{"formula": "VPd", "sg": "Pnma", "case": "(110) surface, 7.9 Å film", "xc": "HISS", "work function φ [eV]": 4.13}
{"formula": "Sc12In3Sn", "sg": "P4/mmm", "xc": "LDA", "electronic density of states near the Fermi level (within about 0.4 eV) [states/eV per atom]": 1.506}
{"formula": "TaCrGaC", "sg": "P-3m1", "xc": "PET-OMat-S (machine-learned potential)", "c44 [GPa]": 131.5, "isotropic Poisson ratio (VRH)": 0.234, "speed of sound (longitudinal, polycrystalline) [km/s]": 5.523, "aggregate shear-wave velocity VS [km/s]": 3.253, "Debye temperature from elastic wave velocities [K]": 456.9}
{"formula": "TaPt", "sg": "P4/mmm", "case": "(110) surface, 5.9 Å film", "xc": "r2SCAN", "mean nearest-neighbor separation [Å]": 2.762, "film thickness (nucleus to nucleus) [Å]": 3.887, "closest atom–atom distance [Å]": 2.748}
{"formula": "In3Ga4AlN8", "sg": "P3m1", "xc": "r2SCAN", "lattice parameter a [Å]": 3.306, "length of lattice vector c [Å]": 21.69}
{"formula": "ZrRhPdNi", "sg": "Pmmm", "case": "Zn substituting for Rh, 1 in 8", "xc": "r2SCAN", "remark": "doubtful", "net μ_spin per cell [μ_B]": 1.01}
{"formula": "Ta2W9Mo", "sg": "I4/mmm", "case": "neutral tungsten vacancy (VW) (site 1 of 4), 24-atom host supercell", "xc": "HSE06", "electronic density of states near the Fermi level (within about 0.4 eV) [states/eV per atom]": 0.416}
{"formula": "Hf5GaSb3", "sg": "P63/mcm", "case": "Sn substituting for Sb, 1 in 12", "xc": "PBEsol", "substitutional energy [eV]": 0.04}
{"formula": "CsKNa10As4", "sg": "C2/m", "xc": "SCAN+rVV10", "remark": "doubtful: it includes the strain energy of another functional's geometry", "formation energy per atom [eV atom⁻¹]": -0.46}
{"formula": "CdInSbSe", "sg": "R3m", "case": "(11-20) surface, 6.7 Å film", "xc": "HSE06", "calculated lowest direct band-gap energy E_dir [eV]": 1.686}
{"formula": "PbCdSnTe3(100) surface", "sg": "Imm2", "case": "6.6 Å thin film", "xc": "r2SCAN", "mean nearest-neighbor separation [Å]": 3.028, "film thickness (nucleus to nucleus) [Å]": 4.545, "closest atom–atom distance [Å]": 2.969}
{"formula": "Zr2In9", "sg": "P-3m1", "case": "tantalum substituting for zirconium (TaZr), on 1 of 6 sublattice sites", "xc": "PBEsol", "substitutional energy [eV]": 2.07}
{"formula": "CaTaNO2", "sg": "I4/mcm", "xc": "r2SCAN+D3(BJ)", "harmonic average of the effective mass of holes over crystal directions [m_0]": 0.395}
{"formula": "NbFeGe(010) surface", "sg": "Pnma", "case": "7.6 Å thin film", "xc": "r2SCAN+rVV10", "work function φ [eV]": 4.52}
{"formula": "BaIr2Ga3", "sg": "Cmcm", "case": "In substituting for Ga (6-fold site), 1 in 12", "xc": "WC", "electronic density of states near the Fermi level (within about 0.4 eV) [states/eV per atom]": 0.438}
{"formula": "MgRh2PdB", "sg": "P4/mmm", "case": "neutral boron vacancy (VB), 30-atom host supercell", "xc": "r2SCAN", "mean outward NN displacement Δr around the defect [Å]": -0.088, "max. displacement of host atoms [Å]": 0.225}